Calculated properties

* ordered Sr0.5Ca0.5B6 (space group Fm-3m): DFT (r2SCAN) density of states at the Fermi level 0.012 per eV per atom
* Mg3HfCu8 (space group P3m1): DFT (r2SCAN) density of states at the Fermi level 0.50 per eV per atom
* MnPd2Zn (space group Pmmm): DFT (r2SCAN) density of states at the Fermi level 0.22 per eV per atom
* Ag3Ni2PtO6 (space group C2/m): r2SCAN+U density of states at the Fermi level 0.44 per eV per atom
* TiCrPd14 (space group P4/mmm): DFT (r2SCAN) density of states at the Fermi level 1.12 per eV per atom
* Gd5Sn4 (space group Pnma): DFT (r2SCAN) density of states at the Fermi level 0.35 per eV per atom
* Y4NiAl (space group F-43m): DFT (r2SCAN) density of states at the Fermi level 1.01 per eV per atom
* La4SiAs2Se (space group P2/m): r2SCAN+rVV10 density of states at the Fermi level 0.13 per eV per atom